Computed values

Compound, Space group, Theory, Onset of direct absorption at 1 per μm [eV], Calculated onset above band gap [eV], Onset of direct absorption at 10 per μm [eV], Direct absorption at 589 nm [per μm], Efficiency of an ideal solar cell 0.5 μm thick by direct absorption [%]
Cs2AgF3, C2/c, r2SCAN shifted to the HSE06 gap, 5.10, 0.74, 6.53, 0.00, 0.0
Ba5Re3O15(NO3), P63cm, r2SCAN shifted to the HSE06 gap, 4.30, 0.32, 4.73, 0.00, 0.0
orthorhombic BeBa2O3, "Cmce, No. 64", r2SCAN shifted to the HSE06 gap, 4.51, 0.21, 5.12, 0.00, 0.0
rhombohedral Rb3GeF7, "R-3m, No. 166", r2SCAN shifted to the HSE06 gap, 6.73, 0.17, 9.60, 0.00, 0.0
triclinic C22H36N4O8, "P-1, No. 2", r2SCAN+rVV10 shifted to the HSE06 gap, 4.90, 0.00, 4.90, 0.00, 0.0
monoclinic Mn5MgCl12, "C2/m, No. 12", r2SCAN+U+rVV10 shifted to the HSE06 gap, 5.52, 0.89, 6.52, 0.00, 0.0
tetragonal C14H6CoKN2O8, "I41/a, No. 88", r2SCAN+rVV10 shifted to the HSE06 gap, 4.63, 0.07, 4.80, 0.00, 0.0
monoclinic NbPbCsS4, "P21/m, No. 11", r2SCAN+rVV10 shifted to the HSE06 gap, 3.18, 0.18, 3.30, 0.00, 2.7
C9H11ClFNPd, P-1, r2SCAN+rVV10 shifted to the HSE06 gap, 4.29, 0.10, 4.95, 0.00, 0.0
(ClO2)SbF6, P2/c, r2SCAN+rVV10 shifted to the HSE06 gap, 4.15, 0.01, 4.36, 0.00, 0.0
C15H10Br2O, P-1, r2SCAN+rVV10 shifted to the HSE06 gap, 4.81, 0.05, 4.87, 0.00, 0.0
NaCoGaF6, P-31c, r2SCAN+U shifted to the HSE06 gap, 7.56, 2.46, 8.67, 0.00, 0.0